Simulation summary

r2SCAN meta-GGA predicts that F at the coincidence interface of Rh(111) with N-terminated wurtzite AlN(000-1) (one solute atom per 0.75 nm², matched at 4:3 surface cells, rotated by 30°, AlN strained by -0.1% and -0.1%) (remark: not checked against measurements; an idealized interface, with no sites tried inside the AlN; a lower, rearranged form isn't counted; a lower, rearranged form on a fracture surface isn't counted) has a ΔE$_{seg}$^s, bulk Rh substitutional site → Rh fracture surface (negative if segregation is favored) of -3.71 eV.
r2SCAN meta-GGA predicts that P at the Rh/TaN coincidence phase boundary, (111) plane of Rh against the N-terminated (0001) plane of WC-type TaN (one solute atom per 1.00 nm², matched at 16:13 surface cells, rotated by 13.9°, TaN strained by 1.5% and 1.5%) (remark: not checked against measurements; an idealized interface, with no sites tried inside the TaN; the host has moments that may be an artifact; the fracture surfaces are metastable) has a ΔE$_{seg}$^s, bulk Rh substitutional site → Rh fracture surface (negative if segregation is favored) of -1.89 eV.
r2SCAN meta-GGA predicts that the Rh(111)/bcc Ta(110) CSL heterointerface containing Al (one solute atom per 0.75 nm², matched at 6:5 surface cells, rotated by 19.5°, Ta strained by -0.4% and -2.4%) (remark: not checked against measurements; an idealized interface, with no sites tried inside the Ta; the host has moments that may be an artifact; the conductor would break within itself first) has a solute segregation energy from a bulk Rh substitutional site to the Ta fracture surface (negative = favourable) of 1.87 eV.
r2SCAN meta-GGA predicts that Ru at the Σ5 (001) twist grain boundary in fcc Rh (one solute atom per 0.72 nm²) (remark: not checked against measurements) has a surface binding energy of the solute relative to a substitutional site in bulk Rh, negative for binding, at the most stable site on either fracture surface of -0.12 eV.